Simulation summary

| Formula | Symmetry | System | Theory | Remark | Result |
|---|---|---|---|---|---|
| diamond cubic Si | Fd-3m | Pt on Si's site next to S on Si's site, charge -2, C1 symmetry, local vibrational mode: the 2nd highest of 2, mostly of atoms other than the defect's S | r2SCAN meta-GGA | less sure, as it changed much in a smaller cell | vibrational isotope shift Δν in the harmonic approximation with the defect's S changed from ³²S to ³⁴S -1.4 1/cm |
| substitutional La at the Zr site in an amorphous ZrO2 stack between TiN(001) electrodes with 5.2 extra O/nm² | - | interface #1, 2.7 Å from the electrode's outermost atomic layer, first shell of 1 N and 6 O, 8.6×10¹³/cm² | HSE06 hybrid DFT | one site in one model; only its sign was checked against measurements | ΔΦB,n (> 0 when the effective work function increases) 0.06 eV |
| AlP (F-43m) with S replacing 3.12% of the P atoms (7.6×10²⁰ cm⁻³) | - | periodic charge-neutral doping, pristine r2SCAN lattice constants, SOC not included | r2SCAN meta-GGA | not checked against measurements | energy shift on doping of the lowest component of the split conduction band minimum -0.115 eV; CB-edge spectral weight in the lowest split level 32 %; ΔE of the second-lowest split CBM level (doped minus undoped) -0.007 eV; unfolding weight of the second CBM sublevel in order of increasing energy 67 % |
| cubic Y2O3 | Ia-3 | Zn on Y's site, on the Y site with 6 O neighbours at a mean 2.28 Å, net spin 3 μB at charge +2 and 2 μB at charge +1, in a metastable form at charge +1 | HISS | the same atoms are lower as another defect; the spin is unsure | generalized coordinate change ΔQ, charge states +2/+1 3.09 amu^½ Å; peak atomic displacement for the +2/+1 charge-state pair 0.18 Å |
| H2 adsorbed on (112)-oriented, Si-terminated tetragonal WSi2 after predeposition of 12.1 Si atoms per nm² | - | supercell area of 1.24 nm² | rev-vdW-DF2 | - | H–H bond distance in the adsorbate 0.75 Å |
| Ca2Pt2Cd | Immm | - | HSE06 hybrid DFT | not checked against measurements | Sharvin conductance per unit area through the (001) plane 0.376 ×10¹⁵ S/m²; Sharvin conductance per unit area through the (100) plane 0.571 ×10¹⁵ S/m²; Sharvin conductance per unit area through the (010) plane 0.523 ×10¹⁵ S/m²; Sharvin conductance per unit area through the (110) plane 0.569 ×10¹⁵ S/m²; Sharvin conductance per unit area through the (101) plane 0.569 ×10¹⁵ S/m²; Sharvin conductance per unit area through the (011) plane 0.494 ×10¹⁵ S/m² |
| one Mn adatom at the triangular-microfaceted B step of the Hf(0001) surface | - | - | DFT (PBEsol) | the same calculation in r2SCAN+rVV10 missed its lab check on metal adatoms; functionals disagree on its spin | adsorption energy at the step foot, relative to the free atom (negative = bound) -4.025 eV |
| CuAu-I ordered In0.5Ga0.5As | - | Tc at the Ga position, In and Ga in alternate (001) planes (the real alloy is mostly random), charge 0, atom: As with 1 Tc at 2.40 Å, 1 Ga at 2.50 Å and 2 In at 2.65 Å, 2.4 Å from the defect | HSE06 ΔSCF on r²SCAN geometries | such values missed their lab check; one k-point can split like atoms by about 0.3 eV | As 3d binding energy shift with respect to the pristine bulk -0.11 eV |
| hydroxylated wurtzite ZnO(10-10), with 3.0 terminal OH, 3.0 bridging OH and 3.0 H2O per nm² | - | adsorbed product of the step O-H* + InMe3 → O-InMe2* + CH4, coverage 0.75 per nm² | r²SCAN on r²SCAN+rVV10 geometries | the product may have lower forms | adsorption-induced vacuum level shift ΔE_vac (relative to the surface without adsorbate) -0.14 eV |
| the reaction Rh(C2H4)2(Cp)* → Rh(C2H4)2* + (Cp)* on Rh(111) precovered with 1.3 (Cp) per nm² | - | 1.57 nm² cell | r²SCAN+rVV10//rev-vdW-DF2 | the same calculation in rev-vdW-DF2 missed its lab check on clean surfaces' barriers; the path may rise further; only an estimate, as no saddle converged; the slab's lower magnetic state isn't used | reaction barrier measured from the adsorbed reactant 0.57 eV |
| chlorinated monoclinic HfO2(-111), with 9.2 Cl per nm² | - | reaction Hf(NH2)2* + 2 Cl* → Hf vacancy + HfCl2(NH2)2(g) at a top Hf atom (originally bonded to 4 O and 3 Cl), 1.31 nm² cell | HSE06-D3(BJ)//r²SCAN+rVV10 | not checked against measurements; includes the strain of a crowded layer; may include a rearrangement of the surface | E_des(etch product) 3.39 eV |
| NH3 adsorbed on Mo(321) precovered with 1.2 PhEt per nm² | - | 1.67 nm² cell, PhEt: ethylbenzene | rev-vdW-DF2 | this method missed its lab check on clean surfaces | adsorption energy (negative values indicate binding) -1.00 eV |